Computed values

Crystal; Case; Theory; Δz of MoCl at 148.44 fs [angstrom]; Δz of MoCl at 197.56 fs [angstrom]; Δz of MoCl at 255.61 fs [angstrom]
Cl-modified Mo(110) (7.2 Cl nm⁻² added to the bare surface); recoil ejection of MoCl from the surface, kick along the outward normal to the group MoCl as a whole with ligands that it shared with its neighbours, which has 10 Mo-Mo, 1 Mo-Cl and 2 Cl-Mo bonds to the surface and whose Mo lies 1.90 Å below the highest atom, 0.84 nm² cell at 0 K, one trajectory after a recoil of 10.42 eV; r2SCAN molecular dynamics; 3.51; 4.03; 4.50